DFT results

Compound, Space group, expt., Theory, Remark, Formation enthalpy [eV atom⁻¹]
BeZn3Te4, P-43m, -, r²SCAN, -, -0.53
AgAuCuVTe4, P222, -, r²SCAN+SOC, -, -0.24
CsMgZn3Bi3, No. 25, -, MACE-MPA-0 (machine-learned potential), -, -0.13
GeO2, No. 87, GeO2 (phase not stated): formation enthalpy = -558 kJ/mol (298 K), r²SCAN+D3(BJ), doubtful: it includes the strain energy of another functional's geometry, -1.78
Ag9Au, No. 123, -, PBEsol, -, -0.01
ordered HgS0.75Se0.25, No. 160, -, r²SCAN, -, -0.23
NbIrPb, No. 216, -, LDA, -, -0.09
NbNi4Al5, P4/mmm, -, SCAN, -, -0.72
ordered Mg0.875Zn0.125, No. 225, -, LDA, -, 0.04
CdZn2Se2S, No. 9, -, PBEsol, -, -0.67
ZnPt2Ga, I4/mmm, -, mBEEF, -, -0.65
Zr2AgIn, No. 123, -, WC, -, -0.25